First-principles data

a-Al2O3/a-SiO2 interface with a nearby oxygen vacancy, depth in a-SiO2 = 0.5 Å, relative to interface 1 | DFT-HSE06 (remark: one site in one model; one charge is only metastable; the defect moves or rebonds away from this site; this method missed its lab check) | thermodynamic transition level ε(0/-1) relative to the valence band maximum of amorphous Al2O3: 6.41 eV